Computed values

Q: What does r2SCAN give for the (101) surface of ordered Ga0.5Al0.5N (space group I-42d) (terminated by a half layer of N, with Ga beneath)?
A: The change in distance of the outermost N atoms from the slab midplane on relaxation is -0.02 Å.

Task: estimate the r2SCAN result for the (111) surface of PrAsSe (space group P4/nmm) (Pr-terminated, with Se beneath).
Answer: change in distance of the outermost Pr atoms from the slab midplane on relaxation -0.22 Å

Task: estimate the r2SCAN result for the (101) surface of MgAlSi (magnesium aluminum silicide) (space group Pnma) (MgSi-terminated, with Mg beneath).
Answer: change in distance of the outermost Si atoms from the slab midplane on relaxation -0.02 Å and change in distance of the outermost Mg atoms from the slab midplane on relaxation -0.07 Å

Q: What does r2SCAN give for the (001) surface of α-ZrSi (space group Pnma) (ending in ZrSi over ZrSi)?
A: The change in distance of the outermost Si atoms from the slab midplane on relaxation is -0.03 Å and the change in distance of the outermost Zr atoms from the slab midplane on relaxation is -0.13 Å.

Q: What does r2SCAN give for the (001) surface of Ba2IrO4 (barium iridium oxide) (space group I4/mmm) (O-terminated, with Ba beneath)?
A: The change in distance of the outermost O atoms from the slab midplane on relaxation is 0.02 Å.

Task: estimate the r2SCAN result for the (100) surface of ScPdSi (scandium palladium silicide) (space group Pnma) (Sc-terminated, with Pd beneath).
Answer: change in distance of the outermost Sc atoms from the slab midplane on relaxation -0.28 Å

Q: What does r2SCAN give for the (100) surface of melilite-type Na2ZnV2O7 (NaO-terminated, with VO beneath)?
A: The change in distance of the outermost O atoms from the slab midplane on relaxation is -0.11 Å and the change in distance of the outermost Na atoms from the slab midplane on relaxation is -0.16 Å.

Task: estimate the r2SCAN result for the (001) surface of intermetallic TiW (space group P21/m) (Ti3W-terminated, with 4 W beneath).
Answer: change in distance of the outermost Ti atoms from the slab midplane on relaxation -0.04 Å and change in distance of the outermost W atoms from the slab midplane on relaxation -0.14 Å

Q: What does r2SCAN give for the (0001) surface of Hf2CN (space group R-3m) (ending in half a plane of N over Hf)?
A: The change in distance of the outermost N atoms from the slab midplane on relaxation is -0.31 Å.

Task: estimate the r2SCAN result for the (10-11) surface of Pt3B2 (space group R-3c) (ending in Pt over B).
Answer: change in distance of the outermost Pt atoms from the slab midplane on relaxation -0.50 Å

Q: What does r2SCAN give for the (001) surface of BaRh2Si9 (barium rhodium silicide) (space group C2/c) (Si-terminated, with 2 Si beneath)?
A: The change in distance of the outermost Si atoms from the slab midplane on relaxation is -0.23 Å.

Task: estimate the r2SCAN result for the (10-10) surface of BaSrGa2Si2 (space group P-3m1) (ending in Ga (out of GaSi) over Si (out of GaSi) and BaSr).
Answer: change in distance of the outermost Ga atoms from the slab midplane on relaxation 0.03 Å

Q: What does r2SCAN+rVV10 give for the (100) surface of La2NiBi (space group Pnma) (ending in Bi over La and Ni)?
A: The change in distance of the outermost Bi atoms from the slab midplane on relaxation is -0.01 Å.

Q: What does r2SCAN give for the (010) surface of SrZn2F6 (space group C2/m) (ending in SrZn2F6 over SrZn2F6)?
A: The change in distance of the outermost Sr atoms from the slab midplane on relaxation is -0.18 Å and the change in distance of the outermost Zn atoms from the slab midplane on relaxation is -0.08 Å.

Task: estimate the r2SCAN+rVV10 result for the (201) surface of BiSbS3 (space group Pnma) (S-terminated, with Bi beneath).
Answer: change in distance of the outermost S atoms from the slab midplane on relaxation -0.03 Å

Task: estimate the r2SCAN result for the (100) surface of In2MoO6 (indium molybdenum oxide) (space group P42/mnm) (O-terminated, with 2 O beneath).
Answer: change in distance of the outermost O atoms from the slab midplane on relaxation 0.12 Å

Task: estimate the r2SCAN result for the (10-10) surface of BiInO2 (bismuth indium oxide) (space group P63/mmc) (BiO2-terminated, with 2 In beneath).
Answer: change in distance of the outermost Bi atoms from the slab midplane on relaxation -0.01 Å and change in distance of the outermost O atoms from the slab midplane on relaxation -0.18 Å

Task: estimate the r2SCAN result for the (21-34) surface of La6SbO12 (space group R-3) (terminated by 2 O, with La6SbO8 beneath).
Answer: change in distance of the outermost O atoms from the slab midplane on relaxation -0.16 Å

Q: What does r2SCAN give for the (100) surface of TmNi4Cd (space group F-43m) (ending in half a plane of Tm over 2 Ni)?
A: The change in distance of the outermost Tm atoms from the slab midplane on relaxation is -0.26 Å.

Task: estimate the r2SCAN+rVV10 result for the (001) surface of BaAg2SiSe4 (space group I-42m) (terminated by a half layer of Ag, with 2 Se beneath).
Answer: change in distance of the outermost Ag atoms from the slab midplane on relaxation -0.94 Å

Task: estimate the r2SCAN+rVV10 result for the (310) surface of HgCd2SeS2 (space group Cmc21) (HgCd2SeS2-terminated, with HgCd2SeS2 beneath).
Answer: change in distance of the outermost Cd atoms from the slab midplane on relaxation -0.61 Å, change in distance of the outermost S atoms from the slab midplane on relaxation 0.16 Å, change in distance of the outermost Se atoms from the slab midplane on relaxation 0.26 Å and change in distance of the outermost Hg atoms from the slab midplane on relaxation -0.62 Å

Task: estimate the r2SCAN result for the (10-10) surface of LaAl12O19 (lanthanum aluminum oxide) (space group P63mc) (terminated by La (out of LaAl6O2), with O, a half layer of O, Al6O2 (out of LaAl6O2) and 2 O beneath).
Answer: change in distance of the outermost La atoms from the slab midplane on relaxation -0.25 Å

Task: estimate the r2SCAN result for the (001) surface of scheelite LuNbO4 (space group I41/a) (ending in 2 O over LuNb).
Answer: change in distance of the outermost O atoms from the slab midplane on relaxation -0.06 Å

Q: What does r2SCAN give for the (100) surface of Cu2TiS3 (space group C2/m) (ending in Cu over S)?
A: The change in distance of the outermost Cu atoms from the slab midplane on relaxation is -0.29 Å.

Task: estimate the r2SCAN result for the (0001) surface of YPtAs (yttrium platinum arsenide) (space group P63/mmc) (terminated by a half layer of Y, with As beneath).
Answer: change in distance of the outermost Y atoms from the slab midplane on relaxation -0.46 Å

Q: What does r2SCAN+rVV10 give for the (110) surface of intermetallic La2Bi (space group I4/mmm) (terminated by a half layer of La, with LaBi beneath)?
A: The change in distance of the outermost La atoms from the slab midplane on relaxation is -0.24 Å.

Task: estimate the r2SCAN result for the (20-1) surface of FeCr2Te4 (iron chromium telluride) (space group C2/m) (Te-terminated, with Cr beneath).
Answer: change in distance of the outermost Te atoms from the slab midplane on relaxation 0.00 Å

Q: What does r2SCAN+rVV10 give for the (001) surface of NaBC6H3F5 (space group P21) (F-terminated, with F and C beneath)?
A: The change in distance of the outermost F atoms from the slab midplane on relaxation is 0.04 Å.

Q: What does r2SCAN+rVV10 give for the (110) surface of cesium hydrosulfide (space group I4/m) (terminated by a half layer of Cs2S2, with H beneath)?
A: The change in distance of the outermost Cs atoms from the slab midplane on relaxation is -0.11 Å and the change in distance of the outermost S atoms from the slab midplane on relaxation is -0.11 Å.

Q: What does r2SCAN give for the (001) surface of YRuB2 (yttrium ruthenium boride) (space group Pnma) (Ru-terminated, with Y beneath)?
A: The change in distance of the outermost Ru atoms from the slab midplane on relaxation is -0.23 Å.

Q: What does r2SCAN+rVV10 give for the (10-14) surface of SbSiSe3 (space group R-3) (ending in Se over Se, Sb and Si)?
A: The change in distance of the outermost Se atoms from the slab midplane on relaxation is -0.01 Å.

Q: What does r2SCAN give for the (101) surface of NdRh2Si2 (space group I4/mmm) (ending in half a plane of Nd over Rh)?
A: The change in distance of the outermost Nd atoms from the slab midplane on relaxation is -0.18 Å.